Simulation summary

Compound  Space group  System  Method  Remark  Result
Ba₂LaNbO₆  R-3  +1.6% biaxial strain in the (0001) plane  LDA (VWN)  -  computed energy band gap 3.11 eV
Ba₃SrAg₄Se₆  Cm  -1.5% biaxial strain in the (100) plane, other dimensions held  optPBE-vdW  -  computed lowest direct band-gap energy E_dir 1.112 eV
MgHg₄Se₄Te  I-4m2  -  WC  -  mean atomic volume 30.3 Å3/atom
Hf2V2C3  I4/mmm  -  RPA@r2SCAN  -  formation energy -0.57 eV/atom
HfTiN2O  I4mm  -  HLE17  doubtful  electron effective mass m* 0.44 m_e
Ti₂AgAl₃  P3m1  -  HSE  -  lowest optical-branch frequency at the BZ center (negative for an imaginary mode) 58.79 1/cm
CsCaLaCl6  P312  -  GGA-PBEsol  -  static dielectric constant 6.3
BaIrPdO₆  P312  -1.6% biaxial strain in the (0001) plane  r²SCAN  -  length of lattice vector a 5.145 angstrom; cell parameter along the c axis 5.868 angstrom; ρ 6.567 g/cm^3; mean nearest-neighbor separation 2.015 angstrom; smallest first-neighbour distance of palladium 1.987 angstrom; maximum distance from Pd to its first-shell neighbors 1.987 angstrom
Mg₅S₃Se₂  Cm  -  r²SCAN  doubtful  directionally averaged hole effective mass (harmonic mean) 1.003 m_e
Sr₂CaIn₃Bi₆  C2/m  +4.5% shear strain between [001] and [010]  PET-OMat-S (machine-learned potential)  without LO-TO splitting  highest Γ-point phonon frequency 153 1/cm
CsNaAg2Se2  P-3m1  -  HSE  -  formation energy -0.76 eV/atom
BaW₂O₆  C2/m  -  LDA  -  computed energy band gap 1.24 eV
InPS₂Se₂  P1  -  HSE  -  computed energy band gap 3.09 eV
MgTiZn₆  P4/mmm  -  PET-OMat-S (machine-learned potential)  -  C44 49.10 GPa; ν_VRH 0.311; isotropic aggregate VP 4.396 km/s; polycrystalline shear wave velocity 2.303 km/s; Debye temperature derived from elastic moduli 306.1 K
RbLiCl₂  P4/nmm  +2.4% uniaxial strain along [001], other dimensions held  r²SCAN  without LO-TO splitting  highest Γ-point phonon frequency 379 1/cm
GeO₂  P2₁/c  -  GGA-PBEsol  -  lowest optical-branch frequency at the BZ center (negative for an imaginary mode) 31.62 1/cm